calcium borohydride borate (Ca3(BH4)3(BO3)) (space group Cmc21) by r²SCAN → electron m* (∥ c) 0.71 m_0, me*[100] 0.95 m_0, b-axis electron effective mass 1.5 m_0
Sr2PtO8H8 (space group P21/c) by r²SCAN → elastic stiffness constant C11 98.6 GPa, elastic stiffness constant C12 37.0 GPa, elastic stiffness constant C13 38.5 GPa, elastic stiffness constant C22 99.0 GPa, elastic stiffness constant C23 44.1 GPa, elastic stiffness constant C33 99.7 GPa
Al5Pd2Ca (space group Immm) by r²SCAN → Fermi-level DOS projected onto Ca 3d orbitals (per eV per Ca atom) 0.26, Fermi-level DOS projected onto Pd 4d orbitals (per eV per Pd atom) 0.14, Fermi-level DOS projected onto Al 3p orbitals (per eV per Al atom) 0.28
NbNi2Pd (space group Pmmn) by r²SCAN → Vzz(Nb) 4.01 ×10²¹ V/m², EFG asymmetry parameter η at the Nb site 0.21, Nb quadrupolar coupling constant CQ (absolute value) 31.0 MHz, highest ν_NQR(Nb) 5.15 MHz, Vzz(Ni) 1.51 ×10²¹ V/m², EFG asymmetry parameter η at the Ni site 0.06
CuAt (space group I4/m) by r2SCAN shifted to the HSE06 gap + spin-orbit coupling → calculated energy difference ΔE (absorption onset minus band gap) 0.13 eV, E_onset (direct absorption, α = 10/μm) 1.31 eV, coefficient of direct absorption for 589 nm light 13 per μm, theoretical maximum power conversion efficiency of a 0.5 μm thick solar cell from direct absorption 26.6 %
La7Fe4C9 (space group C2/m) by r²SCAN → bulk elastic modulus 93 GPa
CsNaNpCl6 (space group P-31c) by HSE → calculated smallest direct band-gap energy Eg,dir 3.76 eV
NbLiRb2Se4 (space group Fddd) by r2SCAN + spin-orbit coupling → spin splitting ΔEVB 0.00 meV, valence-band spin-splitting strength αv 0.00 eV Å, conduction-band spin splitting Δc 0.00 meV, conduction-band spin-splitting coefficient α 0.00 eV Å
Rb5NbS4F2 (space group Amm2) by r2SCAN+rVV10 → formation energy relative to the convex hull 67 meV atom⁻¹, E_coh per atom 3.97 eV/atom, crystallographic density Dx 3.03 g/cc
AlSr (space group R-3m) by r2SCAN+rVV10 → Vzz(Sr) -0.18 ×10²¹ V/m², EFG asymmetry parameter η at the Sr site 0.00, Sr quadrupolar coupling constant CQ (absolute value) 1.32 MHz, highest ν_NQR(Sr) 0.219 MHz, Vzz(Al) 1.65 ×10²¹ V/m², EFG asymmetry parameter η at the Al site 0.00
BiAsO3 (space group P21/c) by r2SCAN shifted to the HSE06 gap + spin-orbit coupling → long-wavelength index of refraction 2.27, high-frequency dielectric constant ε∞ 5.16, 589 nm refractive index 2.37, birefringence in the long-wavelength limit 0.054, 589 nm birefringence 0.077, constringence 17
Zn2CaN2 (space group P-3m1) by r²SCAN → DOS effective mass md* of the conduction band 0.16 m_0, electron effective density of states (Nc) at 300 K 1.6e+18 per cm³, energy separation between the two lowest conduction bands 2.47 eV, hole effective mass 0.73 m_0, mh* (DOS) 1.4 m_0, VB effective density of states at 300 K 4e+19 per cm³